Computed values

1. triclinic Ti3AlCa4Si4O19F in P-1: r²SCAN shifted to the HSE06 gap refractive index (589 nm, 47° from c) 1.86, refractive index (589 nm, 43° from c) 1.87, index of refraction for b-polarized light (589 nm) 2.00
2. tetragonal AlZnHfSc in P4mm: r2SCAN EFG tensor eigenvalue Vzz for Sc -0.35 ×10²¹ V/m², asymmetry parameter of the electric field gradient at Sc 0.00, modulus of the scandium nuclear quadrupole coupling e²Qq/h 1.88 MHz, highest-frequency Sc NQR line 0.402 MHz, EFG tensor eigenvalue Vzz for Hf 6.58 ×10²¹ V/m², asymmetry parameter of the electric field gradient at Hf 0.00
3. monoclinic InCuBa4S6 in P2_1/c: r²SCAN+rVV10 EFG tensor eigenvalue Vzz for Cu 10.6 ×10²¹ V/m², asymmetry parameter of the electric field gradient at Cu 0.33, modulus of the copper nuclear quadrupole coupling e²Qq/h 56.6 MHz, highest-frequency Cu NQR line 28.8 MHz, EFG tensor eigenvalue Vzz for In -2.69 ×10²¹ V/m², asymmetry parameter of the electric field gradient at In 0.37
4. tetragonal AgPt4La2Sb3 in P-4m2: r2SCAN La 5d PDOS at EF (states/eV/La atom) 0.56, La 4f PDOS at EF (states/eV/La atom) 0.097, Pt 5d PDOS at EF (states/eV/Pt atom) 0.24, Ag 4d PDOS at EF (states/eV/Ag atom) 0.049, Sb 5s PDOS at EF (states/eV/Sb atom) 0.029, Sb 5p PDOS at EF (states/eV/Sb atom) 0.29
5. trigonal Na2UP2O8 in P-3: r²SCAN+U shifted to the HSE06 gap refractive index in the long-wavelength limit 1.61, ion-clamped dielectric constant 2.60, 589 nm refractive index 1.63, static electronic birefringence 0.015, birefringence value (Δn) at λ = 589 nm 0.016, V-number 50
6. triclinic FeRbAs2O7 in P-1: r²SCAN+U nearest-neighbour bond length d(As–O) 1.66 angstrom, nearest-neighbour bond length d(Fe–O) 1.99 angstrom, nearest-neighbour bond length d(Rb–O) 2.89 angstrom
7. monoclinic Sr6Te5 in C2/m: r²SCAN+rVV10 shifted to the HSE06 gap index of refraction for b-polarized light (589 nm) 1.95, refractive index (589 nm, 31° from c) 2.16, n (λ = 589 nm, E at 12° to a) 2.45
8. Cs2NbI2Cl4 in I4/mmm: HSE06 computed band-gap energy 1.16 eV
9. rhombohedral Zn2Ti3Sc2 in R3m: r2SCAN ħω_p (intraband, unscreened) 1.79 eV, lowest plasmon frequency 14.15 eV, solar energy absorption of an opaque layer 42 %, luminous transmittance of a 10 nm thick film 20 %, spectral extent of optical hyperbolicity 0.00 eV, average interband contribution to Im(ε) in the 800–2500 nm range 40
10. hexagonal Cd2Pd3Na3 in P-62m: r2SCAN interband part of Im ε(ω) at a photon energy of 3 eV 6.3, interband part of Im ε(ω) at a photon energy of 5 eV 2.6
11. Ca2IrGa6 in C2/m: r2SCAN G 43.0 GPa, modulus of elasticity 110 GPa, Poisson's ratio ν 0.28, volumetric mass density 6.85 g/cm³, K 82.0 GPa, universal anisotropy index (5G_V/GR + KV/KR − 6) 0.86
12. K3Na2ZnF9 in P-3m1: r2SCAN 3p orbital population per K atom (occupied states) 6.0, K 3p-band center vs. EF (occupied states) -10.06 eV, 3d orbital population per Zn atom (occupied states) 9.6, Zn 3d-band center vs. EF (occupied states) -5.12 eV, 2p orbital population per F atom (occupied states) 5.7, F 2p-band center vs. EF (occupied states) -1.56 eV